DFT results

We ran hybrid DFT (HSE06) on a sheet of In3Ga3Se2STe3 and found that its theoretical band gap is 1.06 eV. We ran DFT (LDA) on the (0001) surface plane of Na3As-type Rb3As [P6_3/mmc, hexagonal] (film thickness 21.8 Å) and found that its workfunction is 2.19 eV. When Ag2 Cl4 Li1 Na1 [Pmm2, orthorhombic] is calculated with DFT-PBEsol, the volume is 19.9 Å3/atom. When the (11-20) surface plane of Bi1 Na1 S2 [R-3m, rhombohedral] (film thickness 4.1 Å) is calculated with hybrid DFT (HSE06), the conduction band minimum below the vacuum level is 2.43 eV. We ran HSE03 on Cl4 Hf1 [P2/c, monoclinic] and found that its theoretical band gap is 4.96 eV. We ran PBEsol+D3 on the (11-20) surface plane of Al1 As2 In2 P1 [P3m1, trigonal] (film thickness 4.2 Å) (remark: doubtful: it includes the strain energy of another functional's geometry) and found that its surface energy per unit area is 0.69 J/m². When the (1 1 0) surface plane of C1 In1 N1 Zr1 [P4/mmm, tetragonal] (film thickness 7.0 Å) is calculated with PET-MAD-S 1.6 (machine-learned potential), the surface energy per unit area is 1.03 J/m². When the (1 0 1) surface plane of In2 Ni1 [I4/mcm, tetragonal] (film thickness 10.5 Å) is calculated with DFT-PBE (remark: doubtful), the electronic DOS in a window of about ±0.2 eV centered on the Fermi energy is 0.607 states/eV per atom.